Simulation summary

With HSE06 ΔSCF on r2SCAN+rVV10 geometries, we obtain for a C atom (in C4H10OSi; bonded to 3 H and C) of the adsorbed product of the step O-H* + O-Si(nPr)(OMe)2* → (O)2Si(nPr)(OMe)* + MeOH (earlier: Si(nPr)(OMe)3 binds at O-H and loses OMe as MeOH) on amorphous SiO2 with 4.1 OH groups/nm² (coverage 0.69 × 10¹⁴ cm⁻²) (remark: its lab check passed, but had no case like this; one small patch, and a learned potential made the glass; the surface is metastable, as it has a lower form; the product may have lower forms) a C 1s core-level binding energy (CLBE, from the surface's pre-adsorption vacuum level, aligned to one measured peak) of 290.68 eV.